First-principles data

Q: What does HSE06+D3 give for F$_{3}$LiSn [R3m]?
A: The computed E$_{g}$^dir is 5.16 eV, the ρ is 4.65 g/cc and the signed distance to the hull of all other phases (positive above) is 28 meV/atom.

Q: What does DFT-r2SCAN give for YHfCo6B4 [P6/mmm] (no spin)?
A: The compression modulus is 244 GPa.

Q: What does DFT-PBE give for LiMnO$_{4}$Ti [C2/c]?
A: The max. atomic moment is 3.04 μ_B, the saturation magnetization is 0.00 T and the energetic preference for ferromagnetism over the lowest-lying alternative ordering is -56 meV per magnetic atom.

Q: What does DFT-PBE give for lithium niobite (LiNbO$_{2}$)?
A: The computed E$_{g}$^dir is 1.63 eV.

Q: What does DFT-r2SCAN give for InN3 [I4/mcm]?
A: The E$_{f}$ is 0.47 eV/atom.

Q: What does DFT-r2SCAN give for Fe$_{3}$Ni$_{3}$O$_{8}$ [Imm2]?
A: The ρ is 5.53 g/cc, the signed distance to the hull of all other phases (positive above) is 40 meV/atom and the E$_{coh}$ per atom is 5.05 eV/atom.

Q: What does r²SCAN linear response, Monte Carlo give for rhombohedral F$_{3}$Fe (transition: Néel)?
A: The Néel temperature from linear-response theory is 490 K.
Experimentally, F3Fe (R-3c) has a Néel temperature of 363 K (F3Fe type).

Task: estimate the r²SCAN+rVV10 result for AgBiCdO$_{4}$ [P2/m].
Answer: net spin moment 0.00 μB per atom